Within r²SCAN+D3(BJ), BiI₂O₂Y in P4mm (under biaxial strain of +3% in the (001) plane, other dimensions fixed) (remark: without LO-TO splitting) is found to have a highest Γ-point phonon frequency of 454 1/cm.

Within PET-OMat-S (machine-learned potential), TaWV2P4 in Fmm2 (remark: without LO-TO splitting) is found to have a highest Γ-point phonon frequency of 402 1/cm.

Within LDA, CaCo₂Zr in P4/mmm is found to have a volume per atom of 16.2 Å3/atom.

Within PBEsol+DMFT, MnCoP4 in P2/m (on the lattice of MnRuP4) is found to have a calculated bandgap of 0.00 eV.

Within r²SCAN, Sc4GaN5 in Immm is found to have an E_f of -1.78 eV/atom.

ordered RhBiSe₀.₅S₀.₅ in P2₁ was studied in HISS, where its calculated bandgap equals 1.04 eV.

Within HSE06, S₅Sr₆Te in C2/m (in the Ba₆S₅Te lattice) is found to have an avg. NN distance r_NN of 3.147 angstrom and an average distance from the Sr site to its 6 nearest neighbors of 3.262 angstrom.

Sr2PtCo3 in R-3m was studied in MACE-MPA-0 (machine-learned potential), where its C44 equals 32.59 GPa, its VRH Poisson's ratio equals 0.330, its longitudinal wave velocity of the polycrystalline aggregate equals 3.931 km/s, its aggregate shear-wave velocity V_S equals 1.982 km/s and its Debye characteristic temperature from elastic data equals 252.0 K.

Within PBEsol+SOC, Cl₆INa in R-3 is found to have a calculated bandgap of 2.20 eV.

Within r²SCAN, Ca₃S₈SnSr₃ in R-3m (+3% uniaxial deformation along [11-20], cell otherwise fixed) (remark: without LO-TO splitting) is found to have a highest Γ-point phonon frequency of 267 1/cm.

CMg₂ in Fm-3m was studied in r²SCAN, where its a equals 5.422 angstrom, its density equals 2.526 g cm⁻³, its avg. NN distance r_NN equals 2.348 angstrom, its smallest first-neighbour distance of carbon equals 2.348 angstrom and its maximum first-shell bond length around carbon equals 2.348 angstrom. When it is measured, the density is 2.503 g/cm³ (cubic).

Within LDA, AuF in I4/mmm is found to have an average DOS within approximately ±0.2 eV of the Fermi level of 1.019 states/eV per atom and a mean Fermi speed of 1.977 10⁵ m/s.

Within PET-OMAD-S (machine-learned potential), Cd2HgZnTe4 in P-4m2 (remark: without LO-TO splitting) is found to have a highest Γ-point phonon frequency of 177 1/cm.

Within r²SCAN, CaLa2Ga3 in P4/mmm (+2.4% uniaxial strain along [001]) is found to have an a of 3.674 angstrom, a lattice parameter c of 11.61 angstrom, a density of 5.583 g cm⁻³, an avg. NN distance r_NN of 3.219 angstrom, a smallest first-neighbour distance of calcium of 3.154 angstrom and a maximum first-shell bond length around calcium of 3.154 angstrom.

Within r²SCAN, ordered Mg₀.₂₅Cd₀.₅Hg₀.₂₅S₀.₂₅Se₀.₇₅ in Pm is found to have a frequency of the lowest Γ-point optical mode (negative values denote imaginary frequencies) of 24.09 1/cm.

MgAu2ZnAl in P3m1 was studied in HSE06, where its E_f equals -0.43 eV/atom.

Cs₃FI₂ in P-3m1 was studied in SevenNet-0 (machine-learned potential) (remark: doubtful: it relaxed to a cell whose proportions differ from the given one's by over 8%), where its Voigt–Reuss–Hill shear modulus equals 4.58 GPa, its VRH Young's modulus equals 12.38 GPa, its C11 equals 22.17 GPa, its C12 equals 17.22 GPa, its C13 equals 7.15 GPa and its C33 equals 20.15 GPa.

Within GGA-PBEsol, ordered AlP₀.₅As₀.₂₅Sb₀.₂₅ in Amm2 (-1.5% biaxial strain parallel to (001)) (remark: without LO-TO splitting) is found to have a highest Γ-point phonon frequency of 422 1/cm.

Within r²SCAN+rVV10, MnSb₂ in I4/mcm (remark: doubtful) is found to have a spin polarization near E_F of -12.95 %.

Within DD-PBE0, S₅SeZr₃ in R3 is found to have a calculated min. direct gap of 1.971 eV.

Within HSE06, Au₂MgMo in P4/mmm (in the MgMoIr₂ lattice) is found to have a calculated bandgap of 0.00 eV.

Within vdW-DF-cx, NbRh in P4/mmm (applied [100]–[001] shear of +3.6%) is found to have an average DOS within approximately ±0.2 eV of the Fermi level of 0.824 states/eV per atom, a mean Fermi speed of 6.060 10⁵ m/s, a strain energy of 7.470 meV/atom and a stress in shear of 4.188 GPa.

GeO₄Zr in Cmmm (under biaxial strain of +3% in the (001) plane, other dimensions fixed) was studied in GGA-PBEsol (remark: doubtful), where its static k value equals 32.9.

CScSnZr in P-3m1 was studied in LDA, where its volume per atom equals 17.3 Å3/atom.